According to ωB97M-V/C-PCM//B3LYP-D4, F⁻-induced rupture of the Si–Si bond in the model silicon cluster SiH2(SiH3)-SiH3 in water with NH4⁺ present (3 additional explicit water molecules, 1 M preassociated etchant, associative pathway) (remark: this method missed its lab check) has a Gibbs energy barrier at 25 °C (largest rise from the reactants or any minimum reached first) of 104.4 kJ/mol and a log10 of the Eyring rate per bond in s⁻¹ (25 °C, 1 mol/L of preassociated etchant) of -5.5.

At the r²SCAN-D4/SMD//B3LYP-D4 level, the In-N hydrolysis step in acidic wet etching of InN (modeled by the InCl2(H2O)-NH2 cluster) with aqueous H3O⁺ (extra explicit H2O: 3, etchant: 1 mol/L, reaction type: hydrolysis) (remark: this method missed its lab check; the metal has fewer neighbors than in many solids, so may react far more easily than its film; the metal may hold too few waters; ωB97M-V's barriers on metals are below measured ones) shows a Gibbs energy barrier at 25 °C (largest rise from the reactants or any minimum reached first) of 60.0 kJ/mol and a log10 of the Eyring rate per bond in s⁻¹ (25 °C, 1 mol/L of etchant) of 2.3.

At the ωB97M-V/C-PCM//B3LYP-D4 level, OH⁻-mediated Ga–P bond scission in the GaP model cluster Ga(OH)2(H2O)-PH2 in water (6 further explicit waters, etchant at 1 mol/L, an alternative to the lowest path found, hydrolysis) (remark: this method missed its lab check; the metal has fewer neighbors than in many solids, so may react far more easily than its film; the metal may hold too few waters; ωB97M-V's barriers on metals are below measured ones) shows a Gibbs energy barrier at 25 °C (largest rise from the reactants or any minimum reached first) of 117.6 kJ/mol.

According to ωB97M-V/C-PCM//B3LYP-D4, the aqueous cleavage of the Si-O bond of SiF2-O in the ring SiF2O(SiH2O)2 (a cluster model of strained SiO2) by water (microsolvated by 3 additional waters, in pure water, associative channel, not the lowest located) (remark: this method missed its lab check) has a Gibbs energy barrier at 25 °C (largest rise from the reactants or any minimum reached first) of 44.2 kJ/mol.

According to r²SCAN-D4/SMD//B3LYP-D4, the splitting of Si(OSiH3)2F-OSiH3 (SiO2 model cluster) at the Si–O bond by H2O2 (its O–O bond remaining unbroken) under aqueous conditions (3 additional explicit water molecules, 1 M etchant, associative pathway, not the lowest path found) (remark: this method missed its lab check) has a Gibbs energy barrier at 25 °C (largest rise from the reactants or any minimum reached first) of 82.9 kJ/mol.

At the r²SCAN-D4/SMD//B3LYP-D4 level, aqueous-phase scission of the germanium–oxygen bond in GeCl(OH)2-OGeH3 (a molecular model for GeO2) by the F⁻ ion (associative pathway, 3 additional explicit waters, etchant concentration 1 mol/L) (remark: this method missed its lab check) shows a Gibbs energy barrier at 25 °C (largest rise from the reactants or any minimum reached first) of 47.5 kJ/mol and a log10 of the Eyring rate per bond in s⁻¹ (25 °C, 1 mol/L of etchant) of 4.5.

At the LC-ωPBE-D3(BJ)/SMD//B3LYP-D4 level, Si–O bond cleavage in SiH2(OH)–OSiH3 (hydrogen silsesquioxane cluster model) by HF with H3O⁺ in aqueous solution (3 additional explicit water molecules, 1 M preassociated etchant, associative pathway) (remark: this method missed its lab check) shows a Gibbs energy barrier at 25 °C (largest rise from the reactants or any minimum reached first) of 60.7 kJ/mol and a log10 of the Eyring rate per bond in s⁻¹ (25 °C, 1 mol/L of preassociated etchant) of 2.2.

At the ωB97M-V/SMD//B3LYP-D4 level, the In-As hydrolysis step in acidic wet etching of InAs (modeled by the InCl2(H2O)-AsH2 cluster) with aqueous H3O⁺ (extra explicit H2O: 3, etchant: 1 mol/L, reaction type: hydrolysis) (remark: this method missed its lab check; the metal has fewer neighbors than in many solids, so may react far more easily than its film; the metal may hold too few waters; ωB97M-V's barriers on metals are below measured ones) shows a Gibbs energy barrier at 25 °C (largest rise from the reactants or any minimum reached first) of 77.5 kJ/mol and a log10 of the Eyring rate per bond in s⁻¹ (25 °C, 1 mol/L of etchant) of -0.8.

At the ωB97M-V/SMD//B3LYP-D4 level, the aqueous reaction Si(NH2)2(OH)-NHSiH3 + HF + H3O⁺ (Si–N cleavage, silicon nitride cluster model) (3 further explicit waters, etchant at 1 mol/L, its parts already together, a second alternative to the lowest path found, associative path) (remark: this method missed its lab check; ωB97M-V's Si-N barriers are far below those from measured etch rates) shows a Gibbs energy barrier at 25 °C (largest rise from the reactants or any minimum reached first) of 38.7 kJ/mol.

At the DLPNO-CCSD(T)/CBS//B3LYP-D4 plus ωB97M-V/SMD solvation level, aqueous-phase Ge-O bond scission by HF in the SiGe oxide model cluster Ge(OH)3-OSiH3 (associative pathway, 3 additional explicit waters, etchant concentration 1 mol/L) (remark: this method missed its lab check) shows a Gibbs energy barrier at 25 °C (largest rise from the reactants or any minimum reached first) of 47.9 kJ/mol and a log10 of the Eyring rate per bond in s⁻¹ (25 °C, 1 mol/L of etchant) of 4.4.

At the LC-ωPBE-D3(BJ)/SMD//B3LYP-D4 level, aqueous Ge-Si oxidation by CH3CO3H (SiGe cluster model: GeF3-SiH3) (multistep oxidation in 1 M etchant with 3 extra explicit solvent waters) (remark: this method missed its lab check; ωB97M-V's barriers for Ge and SiGe are far above those from measured etch rates) shows a Gibbs energy barrier at 25 °C (largest rise from the reactants or any minimum reached first) of 87.4 kJ/mol and a log10 of the Eyring rate per bond in s⁻¹ (25 °C, 1 mol/L of etchant) of -2.5.

According to ωB97M-V/C-PCM//B3LYP-D4, the aqueous cleavage of the Si-O bond of SiF-O at a corner of the cube Si8O12, whose other corners bear H (a cluster model of SiO2) by water (3 further explicit waters, in pure water, an alternative to the lowest path found, associative path) (remark: this method missed its lab check) has a Gibbs energy barrier at 25 °C (largest rise from the reactants or any minimum reached first) of 70.5 kJ/mol.

At the ωB97M-V/C-PCM//B3LYP-D4 level, the Si–Ge oxidation reaction between HO2⁻ and the SiH2F–GeH3 molecular cluster model of SiGe in aqueous solution (3 additional explicit waters, etchant concentration 1 mol L⁻¹, via a stepwise oxidation mechanism, not the lowest route located) (remark: this method missed its lab check; rough, as a constrained structure stands in for a saddle; ωB97M-V's barriers for Ge and SiGe are far above those from measured etch rates) shows a Gibbs energy barrier at 25 °C (largest rise from the reactants or any minimum reached first) of 64.4 kJ/mol.

According to ωB97M-V/C-PCM//B3LYP-D4, the aqueous-phase water attack that cleaves the Si-C bond of a low-k carbon-doped oxide model (the SiF3-CH3 cluster) (no further explicit waters, etchant at 1 mol/L, direct path with no adduct) (remark: this method missed its lab check) has a Gibbs energy barrier at 25 °C (largest rise from the reactants or any minimum reached first) of 195.4 kJ/mol and a log10 of the Eyring rate per bond in s⁻¹ (25 °C, in pure water) of -21.4.

According to PBE0-D3(BJ)/SMD//B3LYP-D4, the aqueous cleavage of the Si-O bond of SiF3-OSi(OSiH3)3 (a cluster model of SiO2) by H3PO4 (3 further explicit waters, etchant at 1 mol/L, an alternative to the lowest path found, associative path) (remark: this method missed its lab check) has a Gibbs energy barrier at 25 °C (largest rise from the reactants or any minimum reached first) of 54.8 kJ/mol.

According to LC-ωPBE-D3(BJ)/SMD//B3LYP-D4, the aqueous cleavage of the Si-O bond of Si(OH)3-OH by HF with acetic acid (3 further explicit waters, etchant at 1 mol/L, its parts already together, associative path) (remark: this method missed its lab check) has a Gibbs energy barrier at 25 °C (largest rise from the reactants or any minimum reached first) of 51.2 kJ/mol and a log10 of the Eyring rate per bond in s⁻¹ (25 °C, 1 mol/L of preassociated etchant) of 3.8.

At the LC-ωPBE-D3(BJ)/SMD//B3LYP-D4 level, silicon–fluorine bond cleavage by NH3 in aqueous media on a halogen-etched silicon surface modeled as a Si(SiH3)3–F cluster (associative pathway, 3 additional explicit waters, etchant concentration 1 mol/L) (remark: this method missed its lab check) shows a Gibbs energy barrier at 25 °C (largest rise from the reactants or any minimum reached first) of 73.2 kJ/mol and a log10 of the Eyring rate per bond in s⁻¹ (25 °C, 1 mol/L of etchant) of 0.0.

According to ωB97M-V/SMD//B3LYP-D4, Y–O bond cleavage in the yttrium silicate cluster model Y(OH)2(H2O)–OSi(OH)3 by HF with H3O⁺ in aqueous solution (via initial addition of the incoming ligand to the metal, 1 M etchant as a preformed complex, 3 added explicit waters) (remark: this method missed its lab check; the metal has fewer neighbors than in many solids, so may react far more easily than its film; the metal may hold too few waters; ωB97M-V's barriers on metals are below measured ones; forms with a further bridge, which can be much lower, were left out) has a Gibbs energy barrier at 25 °C (largest rise from the reactants or any minimum reached first) of 51.6 kJ/mol and a log10 of the Eyring rate per bond in s⁻¹ (25 °C, 1 mol/L of preassociated etchant) of 3.8.

According to ωB97M-V/C-PCM//B3LYP-D4, the wet-etch step in which H2SO4 in water breaks the Ge-O bond of the GeO2 cluster model Ge(OH)3-OGe(OH)3 (extra explicit H2O: 3, etchant: 1 mol/L, preassociated, mechanism: associative, path: alternative to lowest found) (remark: this method missed its lab check) has a Gibbs energy barrier at 25 °C (largest rise from the reactants or any minimum reached first) of 30.7 kJ/mol.

According to DLPNO-CCSD(T)/CBS//B3LYP-D4 plus ωB97M-V/SMD solvation, the aqueous cleavage of the Si-Si bond of Si(OH)3-SiH2BH3⁻ (a cluster model of boron-doped silicon) by HF (3 further explicit waters, etchant at 1 mol/L, associative path) (remark: this method missed its lab check) has a Gibbs energy barrier at 25 °C (largest rise from the reactants or any minimum reached first) of 180.0 kJ/mol and a log10 of the Eyring rate per bond in s⁻¹ (25 °C, 1 mol/L of etchant) of -18.7.

According to PBE0-D3(BJ)/SMD//B3LYP-D4, the aqueous cleavage of the Si-H bond of Si(SiH3)3-H (a cluster model of silicon) by acid hydrolysis with H3O⁺ (microsolvated by 3 additional H2O, c(etchant) = 1 mol/L, direct path without an adduct) (remark: this method missed its lab check; probably too high, as the hydronium must stay beside the bond) has a Gibbs energy barrier at 25 °C (largest rise from the reactants or any minimum reached first) of 130.6 kJ/mol and a log10 of the Eyring rate per bond in s⁻¹ (25 °C, 1 mol/L of etchant) of -10.1.

According to ωB97M-V/C-PCM//B3LYP-D4, the wet-etch step in which H3PO4 in water breaks the Ge-O bond of the GeO2 cluster model GeF3-OGe(OH)3 (associative pathway, 3 additional explicit waters, etchant concentration 1 mol/L) (remark: this method missed its lab check) has a Gibbs energy barrier at 25 °C (largest rise from the reactants or any minimum reached first) of 60.8 kJ/mol and a log10 of the Eyring rate per bond in s⁻¹ (25 °C, 1 mol/L of etchant) of 2.1.

According to PBE0-D3(BJ)/SMD//B3LYP-D4, the aqueous cleavage of the Sn-O bond of Sn(OH)3-OSn(OH)3 (a cluster model of SnO2) by H2O2 (keeping its O-O bond) (3 further explicit waters, etchant at 1 mol/L, a path on which the metal first binds the new group) (remark: this method missed its lab check; the metal has fewer neighbors than in many solids, so may react far more easily than its film; the metal may hold too few waters; ωB97M-V's barriers on metals are below measured ones; forms with a further bridge, which can be much lower, were left out) has a Gibbs energy barrier at 25 °C (largest rise from the reactants or any minimum reached first) of 46.4 kJ/mol and a log10 of the Eyring rate per bond in s⁻¹ (25 °C, 1 mol/L of etchant) of 4.7.

According to LC-ωPBE-D3(BJ)/SMD//B3LYP-D4, HCl-induced Si–O bond scission in Si(CH3)3–OSiH3 (low-k OSG cluster model) in water (reactants plus 3 explicit H2O, preformed etchant complex conc. 1 M, direct non-adduct route) (remark: this method missed its lab check) has a Gibbs energy barrier at 25 °C (largest rise from the reactants or any minimum reached first) of 91.7 kJ/mol and a log10 of the Eyring rate per bond in s⁻¹ (25 °C, 1 mol/L of preassociated etchant) of -3.3.